monoclinic Ti2ZrMoSe8 (space group C2/m, monoclinic), (100) in-plane biaxial strain of +3%
functional: r²SCAN
DOS within ~0.4 eV of E_F: 0.316 states/eV per atom
spin polarization P close to the Fermi level: 63.53 %
largest local magnetic moment (spin contribution): 1.719 Bohr magnetons

orthorhombic ZrRuSi (space group Pnma, orthorhombic), -2.4% [001] uniaxial strain
functional: r²SCAN+SOC
DOS within ~0.4 eV of E_F: 0.419 states/eV per atom